Computed values

Formula, Symmetry, Functional, Magnitude of negative relative to positive mode contributions to the thermal expansion coefficient at room temperature (r2SCAN) [%]
HORb, #36, r2SCAN+rVV10, 0.0